Calculated properties

formula; symmetry; theory; remark; calculated direct–fundamental quasiparticle gap difference (G₀W₀, electron–hole interaction neglected) [eV]
Sc3RhS6; F222, #22; G0W0@r2SCAN; -; 0.25
MgZn4S5; Pmn21, #31; G0W0@r2SCAN; -; 0.00
BiRhO3; Cmcm; G0W0@r2SCAN; -; 0.34
Li3NdAs2; P-3m1; G0W0@r2SCAN; 4f levels left out; 0.78
HfV2MoO10; Pc, #7; G0W0@r2SCAN; -; 0.12
GaAlGe5O13; P-1, #2; G0W0@r2SCAN; -; 0.03
Na2Ba4O5; R-3m, #166; G0W0@r2SCAN; -; 0.06
LiN3O4·2H2O; C2/c, #15; G0W0@r2SCAN; -; 0.06